Compound; Space group; Case; Theory; Remark; Isotropic hyperfine parameter a for ¹⁷O [MHz]; Anisotropic ¹⁷O hyperfine coupling constant b (A∥ = a + 2b) [MHz]; ¹⁷O quadrupole coupling constant [MHz]; Local spin population from Voronoi analysis [electrons]
m-ZrO2; -; palladium on the zirconium site, charge +2, spin 1, about C1 symmetry, nucleus: O with 1 Pd at 1.99 Å and 2 Zr at 2.33 to 2.45 Å, with the most spin; DD-PBE0 on HSE06 geometries; a lower, rearranged state exists; -28.4; -60.2; -11.4; 0.861
monoclinic HfO2; P2_1/c, No. 14; lanthanum on the hafnium site neighboring silicon on the hafnium site, charge 0, spin 1/2, about C1 symmetry, nucleus: O with 3 Hf at 2.05 to 2.12 Å, 2.68 Å from the atom with the most spin; DD-PBE0 on HSE06 geometries; a lower, rearranged state exists; -4.86; -3.59; -0.70; 0.020